Simulation summary

Task: estimate the r2SCAN+rVV10//rev-vdW-DF2 result for the reaction CCCC* → 2 C2* on Ru(0001) (remark: the same calculation in rev-vdW-DF2 missed its lab check; the barrier may be too low, as DFT didn't follow the whole path).
Answer: activation energy (E_a) relative to the adsorbed reactant state 1.23 eV

Task: estimate the optB88-vdW//rev-vdW-DF2 result for the reaction MoH2Cp2* → MoHCp2* + H* on Mo(110) precovered with 1.7 (Cp) per nm² (1.75 nm² cell) (remark: the same calculation in rev-vdW-DF2 missed its lab check on clean surfaces' barriers).
Answer: activation energy (E_a) relative to the adsorbed reactant state 0.35 eV and transition-state energy relative to the gas-phase reactant -3.65 eV